Calculated properties

clean (111)B surface of GaAs with 2×2 reconstruction, neutral O atom on As's site, 1.66 nm² supercell / HSE06-D3(BJ)//r²SCAN+rVV10 (remark: r2SCAN+rVV10 missed its lab check; includes a rearrangement of the surface; its electronic state is in doubt) / segregation energy from the fifth atomic layer to the top atomic layer (a threefold site) (negative if favourable) -0.89 eV / segregation energy from the fifth atomic layer to the third atomic layer (negative if favourable) -0.49 eV
H-covered GaN(000-1), neutral S atom on N's site, H on three top atoms in four, 1.05 nm² cell / r²SCAN+rVV10 (remark: this method missed its lab check; its electronic state is in doubt; the polar slab has an unscreened field) / segregation energy from the fifth atomic layer to the top atomic layer (a threefold site) (negative if favourable) -1.69 eV / segregation energy from the fifth atomic layer to the third atomic layer (negative if favourable) -0.17 eV